First-principles data

When CrB-type manganese monoboride (biaxially strained by +3% in the (001) plane, cell otherwise fixed) is calculated with HISS, the calculated band gap is 0.00 eV. Measurements on unstrained MnB (Pnma) find a band gap of 0 eV (a metal, no gap). We ran DFT (PBEsol) on RuCu₃Al₅ in I-4m2 (uniaxial [100] strain of -2.4%) and found that its average DOS within approximately ±0.2 eV of the Fermi level is 0.465 states/eV per atom, its energy relative to the unstrained structure is 2.426 meV/atom and its tension-positive uniaxial stress is -1.799 GPa. When SrMgCu₂As₂ in P-3m1 is calculated with PET-MAD-S 1.6 (machine-learned potential), the C44 is 26.48 GPa, the Poisson's ratio ν_H in the Hill approximation is 0.282, the longitudinal sound speed in the polycrystalline material is 4.217 km/s, the transverse elastic wave velocity in the polycrystal is 2.323 km/s and the θ_D from elastic constants is 288.4 K. When Pb5Ge2Sn3 in Imm2 (+2% biaxial strain in the (010) plane) is calculated with MS1, the average DOS within approximately ±0.2 eV of the Fermi level is 0.231 states/eV per atom.